Simulation summary

Nb5V (space group C2/m) was studied in PET-MAD-S 1.6 (machine-learned potential), where its bulk modulus K equals 123 GPa.
A copper dopant on a cadmium site (CuCd) in CdBeGe₂P₄ (space group I-4, #82) (1 in 5) was studied in PBEsol, where its energy of substitution equals 0.21 eV.